rock-salt NaBr (Fm-3m); RPBE; unit-cell edge length a: 6.192 Å [measured: a = 5.977 Å (NaCl structure, 299 K)]
antifluorite sodium selenide; vdW-DF2; unit-cell edge length a: 6.887 Å [measured: a = 6.82 Å (CaF2 type)]